Computed values

an extra Rh atom in borosilicate glass with four B to 15 Si, Fermi level at mid-gap | HSE06 on r²SCAN geometries (remark: not checked against measurements; the glass is a bond-switching model) | most stable charge state: 1 e